Computed values

Si3N4 on the polar faces of Al0.25Ga0.75N, N atom (bonded to 1 H at 1.00 Å and 2 Si at 1.67 to 1.73 Å; bonded to the added H; 3.9 Å into the amorphous Si3N4 from the interface at the N face (000-1) of Al0.25Ga0.75N) at interstitial H (charge +1; 4.7 Å into the amorphous Si3N4 from the interface at the N face (000-1) of Al0.25Ga0.75N) in a stack | HSE06 (remark: one small model of the interface) | intrinsic-atomic-orbital (IAO) charge of N (ground state) -1.03 e
Si3N4 on polar GaN surfaces, N atom (bonded to 3 Ga at 1.81 to 1.88 Å; 3.0 Å from the defect's centre; 1.0 Å into the GaN from the interface at the N face (000-1) of GaN) at an N vacancy (charge +1; 3.3 Å into the GaN from the interface at the N face (000-1) of GaN) in a stack | HSE06 (remark: one small model of the interface) | intrinsic-atomic-orbital (IAO) charge of N (ground state) -0.89 e
Si3N4/Si(001) interface, N atom (bonded to 3 Si at 1.67 to 1.73 Å; 4.3 Å from the defect's centre; 3.7 Å into the amorphous Si3N4 from the other interface) at interstitial H (charge -1; 4.6 Å into the amorphous Si3N4 from the interface) in a stack | HSE06 (remark: one small model of the interface) | intrinsic-atomic-orbital (IAO) charge of N (ground state) -1.16 e
SiO2 on polar GaN surfaces, N atom (bonded to 4 Ga at 1.91 to 1.99 Å; 2.1 Å from the defect's centre; 1.5 Å into the GaN from the interface at the Ga face (0001) of GaN) at a Ga dangling bond (backed by three N) with added O (charge -1; 0.2 Å into the GaN from the interface at the Ga face (0001) of GaN) in a stack | HSE06 (remark: one small model of the interface) | intrinsic-atomic-orbital (IAO) charge of N (ground state) -0.88 e